Simulation summary

[r²SCAN] monoclinic SrCdB₂O₅ [C2/c, No. 15]: gap slope with pressure = 40.6 meV/GPa, calculated gap slope with log volume = -3.76 eV, calculated least direct gap slope with log volume = -3.40 eV, hydrostatic bulk modulus = 92.7 GPa
[r²SCAN] orthorhombic Sr₃MnN₃ [Cmcm, No. 63]: gap slope with pressure = 6.7 meV/GPa, calculated gap slope with log volume = -0.52 eV, calculated least direct gap slope with log volume = 0.77 eV, log moment slope with log volume = 0.70, hydrostatic bulk modulus = 77.2 GPa